KTl (P63/mmc), (11-20) surface, 10.7 Å film | PBEsol | E_surf 0.27 J m⁻²